First-principles data

compound & space group & system & functional & result \\
\hline
Sc3Sb2Se & Immm & - & optB88-vdW & density of states within about 0.2 eV of the Fermi level 0.410 states/eV per atom \\
Zr2MgAl & Pmmm & - & SCAN & density of states within about 0.2 eV of the Fermi level 0.766 states/eV per atom; mean Fermi velocity 3.057 10⁵ m/s \\
W4SiC2P & P-6m2 & at the lattice parameters of Nb4SiC2P & hybrid DFT (HSE06) & density of states within about 0.2 eV of the Fermi level 0.439 states/eV per atom \\
WMnMoAl & F-43m & on the lattice of WMnFeAl & hybrid DFT (HSE06) & density of states within about 0.2 eV of the Fermi level 0.419 states/eV per atom; spin polarisation near the Fermi level -90.74 %; largest spin moment on one atom 2.343 μB \\